Calculated properties

Calculations on a surface O atom (bonded to H, Ga and In; 0.1 Å below the adsorbate-free surface's top heavy atom) beside reacted hexafluoroacetylacetone (enol) (split into C5HF6O2 (on In and Zn) and H (on O)) on bare amorphous InGaZnO4 (coverage 0.86 per nm²) with r²SCAN on r²SCAN+rVV10 geometries (remark: one small patch, and a learned potential made the glass; other products may be lower) yield a ground-state Bader charge of O of -1.25 e and a final-state Bader charge of O, including the core-hole charge of -0.78 e.